Task: estimate the DFT-PBE result for Ge3Si3N8 (C2) (+1% biaxial strain in the (010) plane).
Answer: cell length a 9.527 Å, lattice parameter b 6.617 Å, lattice parameter c 6.687 Å, ρ_calc 4.571 g cm⁻³, ⟨d_NN⟩ 1.778 Å and minimum distance from Si to its nearest neighbors 1.744 Å

Q: What does PET-MAD-S 1.6 (machine-learned potential) give for tetragonal BiGaN2 (P4/mmm, no. 123)?
A: The formation energy from the elements is 0.67 eV/atom.